Computed values

WI$_{4}$ on Si-terminated tetragonal WSi$_{2}$(112) by optB88-vdW//rev-vdW-DF2 (remark: the same calculation in rev-vdW-DF2 missed its lab check on binding energies; the surface itself rearranges; some starts fell apart, so it may be short-lived) → Gibbs adsorption energy within the harmonic approximation at 200 °C and 10 Pa -2.29 eV, Gibbs adsorption energy within the harmonic approximation at 300 °C and 10 Pa -2.00 eV, Gibbs adsorption energy within the harmonic approximation at 400 °C and 10 Pa -1.71 eV
aluminum (110) surface, bare before adsorption, with 17.8 × 10¹⁴ H atoms/cm² adsorbed, 0.90 nm² supercell by r2SCAN+rVV10 (remark: a rebuilt layer, which a real surface needn't reach; from a provisional projection) → pre-modification mean ICOHP of the Al-Al back bonds that survive, at surface Al that becomes bonded to 4 added H -2.26 eV, mean ICOHP of the intact Al–Al back bonds after modification, for surface Al bonded to 4 added H -1.80 eV
step H$_{2}$* + F* → HF* + H* on Mo(110) with a preadsorbed F coverage of 7.1 nm⁻², supercell area of 1.12 nm² by RPBE//rev-vdW-DF2 (remark: the layer rearranges into a higher form than its reference, and a lower one may exist; the clean surface's value is doubtful) → ΔE$_{TS}$ relative to the clean surface (gas-phase reference for both) 0.93 eV
hydroxylated monoclinic ZrO$_{2}$(-111), with 4.5 bridging OH per nm², after replacing 4.5 OH per nm² by Cl, reaction OH(surface) + HCl(g) → Cl(surface) + H2O(g), 1.33 nm² supercell by r2SCAN+rVV10 (remark: not checked against measurements) → coverage-averaged reaction energy, 0 → this coverage -0.36 eV, mean energy of reaction for raising the coverage from 3.0 per nm² to this value -0.10 eV
La-doped polar orthorhombic Hf$_{0.5}$Zr$_{0.5}$O$_{2}$ (Pca2₁) with La on 6.25% of cation sites and charge-compensating vacancies on 1.56% of O sites, (001)-oriented film, ε = -1% (biaxial), one Hf$_{15}$Zr$_{15}$La$_{2}$O$_{63}$ special quasirandom structure, monodomain, x1 along the long cell axis, x3 along P referenced to fluorite by r2SCAN+rVV10 (remark: not checked against measurements) → second-order elastic constant C11 391 GPa, second-order elastic constant C22 366 GPa, second-order elastic constant C33 380 GPa, second-order elastic constant C23 133 GPa, second-order elastic constant C13 126 GPa, second-order elastic constant C12 161 GPa
4H-silicon carbide, platinum incorporated on the silicon sublattice (PtSi), at the h site of Si, total magnetic moment 0 μ_B for q = +2 and 1 μ_B for q = +1 by DD-r2SCAN → ε(+2/+1) − E$_{v}$ 0.69 eV, E$_{c}$ − ε(+2/+1) 2.81 eV
Pca2₁ Hf$_{0.5}$Zr$_{0.5}$O$_{2}$ with 18.8% Ti on the cation sites, stress-free, one SQS (Hf$_{13}$Zr$_{13}$Ti$_{6}$O$_{64}$), homogeneous switching, polar layers become spacers and spacers become polar by LDA (remark: not checked against measurements) → ΔE$_{sw}$ (switching barrier) 85.9 meV per formula unit, reaction energy of polarization switching, E$_{final}$ − E$_{initial}$, without dopant rearrangement -2.5 meV per formula unit, spontaneous polarization P$_{s}$ (half the switched charge along c) 57.9 μC/cm²
otherwise H-covered Si(001)-2×1, with its top three layers of Ge, reaction Cl* + H* → HCl(g) (recombinative desorption; both atoms leave one Ge atom) with both atoms from the first of two neighbouring top atoms that aren't dimerised (GeH-Cl and GeH-H), 2.36 nm² supercell by r2SCAN+rVV10 → transition-state interatomic distance of the H–Cl bond made in the reaction 1.59 Å, transition-state interatomic distance of the Ge–H bond broken in the reaction 1.69 Å, transition-state interatomic distance of the Ge–Cl bond broken in the reaction 2.68 Å, ν$_{i}$(TS), lower bound 704 1/cm
AlN (wurtzite), Mg content 25% and Ge content 25% of cation sites, zero pressure, one Al$_{24}$Mg$_{12}$Ge$_{12}$N$_{48}$ SQS by PBEsol (remark: not checked against measurements) → a-axis lattice constant 3.180 Å, lattice constant c 5.091 Å
H interstitial near the Si(001) interface with Si$_{4}$O$_{5}$N$_{2}$, 0.5 Å inside a-Si$_{4}$O$_{5}$N$_{2}$ from interface 1, Si coordination number 1 (q = +1) and 1 (q = -1) by TASK (remark: one site in one model; shallow levels aren't counted; includes a wider rearrangement of the stack) → stable charge state at the Si VBM 1 e, q(E$_{F}$ = E$_{C}$), Si -1 e
gas-phase reaction MoCl5 + Si(NH2)(OSiH3)3 → Mo(NH2)Cl4 + SiCl(OSiH3)3, second reactant: a molecular model of an amino group on oxide; surface modeled: silicon oxynitride by PBE0-D3(BJ)//ωB97X-D3(BJ) (remark: not checked against measurements) → enthalpy of reaction at 298 K -52.3 kJ/mol
TiN(001)–monoclinic HfO$_{2}$(010)–TiN(001) sandwich structure, Ti atom (bonded to 1 H at 1.92 Å and 5 N at 2.01 to 2.14 Å; bonded to the added H; in the electrode's outer plane) at H on O's site (1.8 Å into the monoclinic HfO2(010) from the electrode's outer plane) in a stack by PBEsol ΔSCF on r2SCAN geometries (remark: atoms' shifts narrowly missed their lab check; one small model of the interface; the stack has a lower, rebuilt form) → Ti 2p BE shift vs. the same atom without the defect -0.30 eV, initial-state contribution to the Ti 2p core-level shift relative to the same atom without the defect -0.39 eV, final-state contribution to the Ti 2p core-level shift relative to the same atom without the defect 0.09 eV
the gas-phase dissociation ZnEt(OiPr) → ZnEt + OiPr by ωB97M-V//ωB97X-D3(BJ) (remark: not checked against measurements) → D_0 3.75 eV
bare Ru(0001), tetrakis(ethylmethylamido)hafnium adsorbed, 1.01 nm² cell by transition-state theory on r2SCAN+rVV10 (remark: crowded by its periodic images) → Arrhenius activation energy E$_{a}$,des for desorption of the intact molecule, T = 250 °C 3.87 eV, log10 of the pre-exponential for desorption of the adsorbed molecule without reaction, in s⁻¹, at 250 °C 23.8, log10[k$_{des}$,mol (s⁻¹)] at 150 °C -22.4, log10[k$_{des}$,mol (s⁻¹)] at 250 °C -13.5, log10[k$_{des}$,mol (s⁻¹)] at 350 °C -7.6, log10[k$_{des}$,mol (s⁻¹)] at 450 °C -3.3
pristine W(110), reaction [O]* + MoCl5 → Cl* + [O]MoCl4 at a full inhibitor layer of butanoic acid (bound by nPrCOOH → C4H7O* + O* + ½ H2; 4.0 per nm²), 1.48 nm² surface unit cell, gas-phase pressure of 10 Pa by transition-state theory on optB88-vdW//r2SCAN+rVV10 (remark: not checked against measurements; an unconfirmed saddle; with estimated vibrations) → Arrhenius activation energy E$_{a}$ with the adsorbed state as initial state, T = 400 °C 0.14 eV, log10 of the forward rate constant from the adsorbed state (s⁻¹) at 400 °C 12.1, log10 of the reaction probability at 400 °C -5.4
gas-phase reaction MoOBr3 + NH3 → MoOBr2(NH2) + HBr by transition-state theory on PBE0-D3(BJ) (remark: not checked against measurements; the barrier from the reactants' complex may be much higher) → log10 of the pseudo-first-order rate constant in s⁻¹ at 100 Pa of co-reactant and 200 °C -3.2, log10 of the pseudo-first-order rate constant in s⁻¹ at 100 Pa of co-reactant and 300 °C -2.2, log10 of the pseudo-first-order rate constant in s⁻¹ at 100 Pa of co-reactant and 400 °C -1.5
β-Si3N4 (space group P63/m), H on N's site, 2c (on the threefold axis) N site, charge +2 by r2SCAN + T-matrix (remark: not checked against measurements; the defect's scattering is probably a little low; a weak resonance can come from the cell's size; this method makes the pure crystal's conductivity far too high; rough, as a distortion around the defect is nearly unstable) → resonant frequency of phonon–defect scattering 4.5 THz
the reaction Co(tmeda)Cl2* + Al(CH3)3* → Co(tmeda)Cl* + Al(CH3)3Cl* on Al/Co-terminated CoAl(110), tmeda: tetramethylethylenediamine by harmonic transition-state theory on optB88-vdW//rev-vdW-DF2 (remark: the same calculation in rev-vdW-DF2 missed its lab check on barriers; the program warned about an electronic state; only an estimate, as no saddle converged; further bonds break past the saddle) → log10 of the site-normalized forward rate constant in s⁻¹ at unit coverages, 200 °C -4.5, log10 of the site-normalized forward rate constant in s⁻¹ at unit coverages, 300 °C -1.6, log10 of the site-normalized forward rate constant in s⁻¹ at unit coverages, 400 °C 0.5, log10 k$_{b}$ (s⁻¹ per site, unit coverages) at 300 °C -6.6
beta-palladium hydride, r2SCAN lattice parameters and atomic positions by LAK + Boltzmann transport with a constant mean free path (remark: not checked against measurements; the lattice has imaginary phonons at 295 K in one or more functionals) → transverse Lorentz-force magnetoresistance Δρ/ρ (mean over three axes, B × MFP = 100 T nm) 0.033 %, transverse Lorentz-force magnetoresistance Δρ/ρ (mean over three axes, B × MFP = 1000 T nm) 2.7 %, orbital contribution to the longitudinal magnetoresistance at Bλ = 100 T nm, averaged over x, y and z 0.089 %, orbital contribution to the longitudinal magnetoresistance at Bλ = 1000 T nm, averaged over x, y and z 7.9 %
bare Au(111), ordered monolayer of the thiol C8H18S (R-SH → RS* + ½ H2, R = octyl), 5.49 molecules per nm², 2 per cell by rev-vdW-DF2 (remark: this kind of calculation missed its lab check; without the metal adatoms that real thiolates bind; such changes were mostly too negative; without the herringbone reconstruction) → overlayer-induced change in work function ΔW -1.46 eV
amorphous Ta$_{2}$O$_{5}$ film surface with an areal OH density of 4.7/nm², tricarbonyl(trimethylenemethane)ruthenium adsorbed on a full inhibitor layer of bis(dimethylamino)dimethylsilane (bound by SiMe2(NMe2)2 + H* → SiC4H12N* + C2H7N; 3.1 per nm²), less one molecule per cell,, surface cell area 1.27 nm² by ωB97M-V//r2SCAN+rVV10 (remark: not checked against measurements; one patch of a glass that a learned potential made; the slab has a lower form) → non-dissociative adsorption energy (negative if bound) -0.56 eV
amorphous In-Ga-Zn-O (In:Ga:Zn = 5:1:3), O atom (bonded to 3 In and 1 Zn; 3.59 Å from the defect) at an O vacancy (charge +2; the missing O was bonded to 3 In and 1 Zn; nearest metals In at 2.3 Å, In at 2.3 Å, Zn at 2.6 Å, In at 2.6 Å and In at 3.7 Å) by r²SCAN (remark: such values missed their lab check; a learned potential made the glass) → C_Q(¹⁷O) -2.65 MHz, electric field gradient asymmetry parameter 0.85
amorphous InGaZnO$_{4}$, Zn atom (with a share of the trapped electrons; neighbours O at 1.96, 2.02 and 2.05 Å; nearest metal Ga at 2.34 Å; 2.4 Å from the defect) at interstitial H (charge -1; as a hydroxyl; nearest metals Zn at 2.4 Å, Zn at 2.5 Å, Zn at 2.6 Å, In at 2.6 Å and Ga at 2.8 Å) by r²SCAN (remark: such values missed their lab check; a learned potential made the glass; it may ionize in a larger cell; metals trap two of the electrons, and in HSE06 such forms are almost never as stable as charge +1) → ⁶⁷Zn NQCC (C_Q) -16.9 MHz, electric field gradient asymmetry parameter 0.24
carbon (space group Fd-3m, No. 227), substitutional nitrogen (NC), charge 0, spin 1/2, about C3v symmetry, nucleus: C with 4 C at 1.54 to 1.55 Å, 2.52 Å from the atom with the most spin, mean of 6 alike by r2SCAN on HSE06 geometries → atomic spin population (Voronoi partitioning) 0.009 electrons